When the Au_Si–Fᵢ complex in c-Si (charge 0, spin 1, about Cs symmetry, nucleus: Si with 3 Si at 2.33 to 2.34 Å and 1 Au at 2.43 Å, with the most spin, mean of 3 alike) is calculated with hybrid DFT (HSE06) (remark: the ground state is unsure; the isotropic part lacks core polarization), the principal ²⁹Si hyperfine value (smallest in size) is -31.2 MHz, the principal ²⁹Si hyperfine value (middle in size) is -31.4 MHz and the principal ²⁹Si hyperfine value (largest in size) is -84.4 MHz.